Simulation summary

compound  space group  system  method  remark  result
ZrSiO4  I41/amd  P on Si's site next to a vacancy of Zr, charge -1, C1 symmetry, local vibrational mode: the 3rd highest of 3 found about its light atoms, in a phonon gap  PBEsol at r²SCAN's lattice  its lab check passed, but had no case like this  harmonic wavenumber 705 cm-1
hydroxyl-covered monoclinic HfO2(001) with a bridging OH density of 7.6 × 10¹⁴ cm⁻²  -  C atom (in C11H24HfN3; bonded to 3 H and N; C-N 1.47 Å; one of 2 alike) of reacted HfCp(NMe2)3 (turned into C11H24HfN3 (with H from the slab, on Hf and O)), adsorption density 0.95 nm⁻²  r²SCAN on r²SCAN+rVV10 geometries  other products may be lower  Q_Bader of C (ground state) 0.41 e; QTAIM charge of C in the presence of the core hole, including the hole's charge -0.76 e; Bader electron gain ΔN of the adsorbate in response to core ionization (overestimates the transferred charge) 0.13; range (max − min) of C 1s shifts over like atoms in the initial-state approximation 0.09 eV
hydroxylated monoclinic ZrO2(-111), with 4.5 bridging OH per nm²  -  N atom (bonded to 2 C and Hf, and to Zr of the surface; one of 2 alike) of intact adsorbed Hf(NMe2)4, coverage 0.75 per nm²  r²SCAN on r²SCAN+rVV10 geometries  a bond of the surface opens  Q_Bader of N (ground state) -1.28 e; QTAIM charge of N in the presence of the core hole, including the hole's charge -1.20 e; Bader electron gain ΔN of the adsorbate in response to core ionization (overestimates the transferred charge) 0.21
amorphous In-Ga oxide (In:Ga = 3:1)  -  O atom (bonded to 3 In and 1 Ga; 3.26 Å from the defect) at an O vacancy (charge 0; the missing O was bonded to 4 In; nearest metals In at 1.8 Å, In at 2.0 Å, In at 2.4 Å, In at 2.6 Å and In at 3.3 Å)  r2SCAN  not checked against measurements; a learned potential made the glass; it may ionize in a larger cell; with the core hole its sign may differ  initial-state oxygen 1s core-electron binding energy minus its mean value in the film without defects 0.94 eV; initial-state O 1s core-level binding energy shift relative to the same atom in the defect-free structure 0.09 eV
hydroxylated (0001) surface of α-quartz SiO2 with 9.7 geminal Si-OH groups per nm²  -  etch step (*O)2SiF2 + HF(g) + MeOH(g) → (*O)SiF3 + *OH + CH3OH(g) (HF breaking the Si-O back bond, with MeOH as the proton's relay), in-plane cell area of 1.44 nm²  HSE06-D3(BJ)//r²SCAN+rVV10 with a ωB97M-V cluster correction  r2SCAN+rVV10 missed its lab check on barriers; a higher saddle may lie on the way; a lower path may exist  barrier height ΔE‡ above the adsorbed pre-reaction complex 1.71 eV; saddle-point energy relative to the separated-reactant asymptote 0.32 eV; Ea,rev (from adsorbed products) 0.74 eV; max(E_later − E_earlier) over all pairs of states on the reaction pathway, desorption included 1.71 eV
In-Ga-O in the amorphous phase (In:Ga at. ratio 1:5)  -  In atom (with a share of the trapped electrons; neighbours O at 2.24, 2.25, 2.27 and 2.28 Å; nearest metal In at 2.95 Å; 5.06 Å from the defect) at interstitial H (charge -1; as a hydroxyl; nearest metals Ga at 2.4 Å, Ga at 2.7 Å, In at 2.7 Å, Ga at 2.8 Å and In at 3.2 Å)  LAK ΔSCF on r²SCAN geometries  not checked against measurements; a learned potential made the glass; it may ionize in a larger cell; metals trap two of the electrons, and in HSE06 such forms are almost never as stable as charge +1; without the cell's charged background, about 0.2 eV higher per unit of positive charge  EB(In 3d) − ⟨EB(In 3d, defect-free film)⟩ -0.89 eV
surface step Rh(hfac)* + O* → Rh(CF3C(O)CC(CF3)O)* + OH* on Rh(100)  -  hfac: hexafluoroacetylacetonate  harmonic transition-state theory on optB88-vdW//rev-vdW-DF2  the same calculation in rev-vdW-DF2 missed its lab check on barriers; a bond is so stretched that an adsorbate may be little more than its pieces; the barrier may be too low, as DFT didn't follow the whole path  base-10 logarithm of the per-site forward rate constant in s⁻¹ at 200 °C and unit coverages 0.1; base-10 logarithm of the per-site forward rate constant in s⁻¹ at 300 °C and unit coverages 2.3; base-10 logarithm of the per-site forward rate constant in s⁻¹ at 400 °C and unit coverages 3.8
the reaction C2H4* → 2 CH2* on Al-terminated Ni2Al3(10-11)  -  -  rev-vdW-DF2  -  C···C distance in the TS, breaking bond 2.36 angstrom; rigid-slab imaginary frequency at the first-order saddle point, given as a positive number 383 cm-1; Bader charge on the adsorbate in the transition state (net) -1.94 e; zero-point energy correction to the forward activation energy -0.11 eV
clean GaAs(110) under +3.0% biaxial strain  -  reaction AsH3(g) → AsH2* + H* (dissociative adsorption; AsH2 goes to the Ga atom and H to the As atom) at two bonded surface atoms (bare Ga and bare As), surface supercell of 1.44 nm²  r²SCAN+rVV10  not checked against measurements  adsorption energy of the reactant before it reacts (negative values mean binding) -0.66 eV; E(product) − E(separated reactants) -0.81 eV
4-atom Mn cluster supported on H-covered Ru(0001) (one full layer of H, all in fcc hollows)  -  -  r²SCAN+rVV10  this method missed its lab check; reactions weren't searched for, so a lower one may exist  energy of the surface-bond-breaking configuration relative to the lowest-energy intact configuration -1.13 eV
HCl/Si(111)-(2×2) (adatoms plus rest atoms) at 0.7 HCl nm⁻², from the clean surface  -  removal of one surface atom as SiCl(g), cell area 1.53 nm²  rev-vdW-DF2//r²SCAN+rVV10  not checked against measurements; a rebuilt layer, which a real surface needn't reach; an upper bound  ΔE_removal at the most favorable site found, with any ligands drawn from the surface 5.94 eV
reaction Al(CH3)3* → Al(CH3)2* + CH3* on Al-terminated γ-TiAl(110) precovered with 8.8 Cl per nm²  -  A = 1.37 nm²  r²SCAN+rVV10//rev-vdW-DF2  the same calculation in rev-vdW-DF2 missed its lab check on clean surfaces' barriers; the surface itself rearranges; the layer rearranges into a lower form than its reference; the layer has a lower arrangement that the search missed; counts from the reactant's rearranged layer; the search may have missed a lower arrangement of the layer; may include a further rebuilding of the surface; the layer is metastable; the slab's lower magnetic state isn't used  reverse barrier referenced to the products adsorbed separately 1.22 eV